DFT results

When AgInMgSe3 in #8 is calculated with r2SCAN+rVV10, the calculated density is 4.94 g/cc, the signed distance to the hull of all other phases (positive above) is 26 meV/atom and the cohesive energy is 3.42 eV atom⁻¹.
We ran r2SCAN+rVV10 on the (22-1) surface of In5PbSb3Te in P1 and found that its E_surf is 0.49 J/m2.